Simulation summary

| formula | system | theory | remark | quadrupole coupling C_Q of ⁶⁷Zn [MHz] |
|---|---|---|---|---|
| glassy InGaZnO4 | Zn atom (bonded to 3 O and 1 H; to 4 O without the defect; 1.73 Å from the defect) at interstitial H (charge -1; as H on metal; nearest metals Zn at 1.7 Å, Zn at 1.7 Å, Zn at 2.6 Å, Zn at 2.8 Å and Zn at 3.3 Å) | HSE06 on r2SCAN geometries | such values missed their lab check; a learned potential made the glass; usually not the lowest form at this charge; includes a lasting rearrangement of the glass | 23.8 |